orthorhombic TiHfN in Cmmm by PBE => E_f -1.29 eV/atom
NiTi2 in Fm-3m, neutral Ti vacancy, 24-atom cell by PBEsol => mean outward relaxation of the nearest neighbours around the defect 0.110 Å, largest host-atom relaxation distance 0.189 Å
tetragonal ordered Zr0.5Hf0.5O2 in P-4m2, neutral Hf_Zr, +1% biaxial strain in the (001) plane, 24-atom supercell by PBEsol => mean outward relaxation of the nearest neighbours around the defect -0.020 Å, largest host-atom relaxation distance 0.020 Å
orthorhombic ordered W0.5Mo0.5 in Amm2 by MACE-MPA-0 (machine-learned potential) => cell volume per atom 15.9 Å3/atom
rhombohedral In2ScGaO6 in R3 by LDA (remark: doubtful: it includes the strain energy of another functional's geometry) => E_f -2.43 eV/atom
Ga3Al3PAs5 in P3m1, Sn substituting for As (site 5 of 5), 20% Sn by HSE06 => calculated HOMO-LUMO energy gap ΔEHL 0.000 eV
orthorhombic ordered W0.5Mo0.5Te2 in Pmma, neutral V_Te (next to 2 Mo and 1 W), 24-atom supercell, referenced to the pure elements by PET-MAD-S 1.6 (machine-learned potential) (remark: doubtful: it includes the strain energy of another functional's geometry) => E_form 2.62 eV
InSe, two-dimensional (2D) nanosheet by HSE03 => E_vac − E_VBM 5.81 eV